DFT results

Cs1 F4 Pd1 (C2/c, monoclinic), (010) face by r2SCAN → E_surf 0.3 J/m^2
Al2 Ga1 Ni4 (I4/mmm, tetragonal), (110) face, no spin by r2SCAN → E_surf 1.6 J/m^2
Cd2 Hg1 Te3 (Imm2, orthorhombic), (130) face by r2SCAN → E_surf 0.3 J/m^2
Cu2 S3 Se1 Si1 Zn1 (Cm, monoclinic), (111) face by r2SCAN → E_surf 0.6 J/m^2
Ba3La2V5O15 (P4/mmm), (101) surface by r2SCAN → E_surf 1.3 J/m^2
Ge1 Mo2 Ti6 (R3̄, rhombohedral), (101̄1) face by r2SCAN → E_surf 1.9 J/m^2
Sc1 Zn2 (P6₃/mmc, hexagonal), (202̄1) face by r2SCAN → E_surf 1.4 J/m^2
Al2 Co1 Mn5 Ta4 (C2/m, monoclinic), (111) face by r2SCAN → E_surf 2.7 J/m^2
Be3 O7 Zr2 (P4̄2₁m, tetragonal), (001) face by r2SCAN → E_surf 1.4 J/m^2
Co1 Se2 (Pbca, orthorhombic), (100) face by r2SCAN → E_surf 0.5 J/m^2
B1 O1 (Pnnm, orthorhombic), (210) face by r2SCAN+rVV10 → E_surf 0.3 J/m^2
Mn1 Ni4 Sc1 (F4̄3m, cubic), (111) face by r2SCAN → E_surf 2.1 J/m^2
Cr4 Fe1 Li1 S8 (P1̄, triclinic), (001) face by r2SCAN (remark: may be polar) → E_surf 0.8 J/m^2
Ga2 S4 Zn1 (P4̄2m, tetragonal), (001) face by PBEsol → E_surf 0.6 J/m^2
Mn3 Nb3 Si2 Zn1 (Pnma, orthorhombic), (001) face by r2SCAN → E_surf 2.3 J/m^2
Ca1 N12 Na1 Ni2 Ti8 (C2/m, monoclinic), (100) face by r2SCAN → E_surf 1.1 J/m^2
Ga1 Sb1 Sn1 (P6₃/mmc, hexagonal), (112̄6) face by r2SCAN+rVV10 (remark: perhaps lowered by a distortion) → E_surf 0.7 J/m^2
Nb6BiSb (Fmmm), (351) surface by r2SCAN → E_surf 1.4 J/m^2
pyrochlore Cd₂Ta₂O₇, (211) face by r2SCAN → E_surf 1.8 J/m^2
In1 Mo1 V2 (Fm3̄m, cubic), (310) face by r2SCAN → E_surf 2.1 J/m^2
Fe7B3 (P63mc), (0001) surface by r2SCAN → E_surf 2.6 J/m^2
Al1 Ti1 W2 (Fm3̄m, cubic), (100) face by r2SCAN → E_surf 1.7 J/m^2
Cl3 O3 P1 Sn1 (P1̄, triclinic), (001) face by r2SCAN → E_surf 0.0 J/m^2
Zr2Nb2C3 (C2/m), (31-1) surface by r2SCAN → E_surf 2.0 J/m^2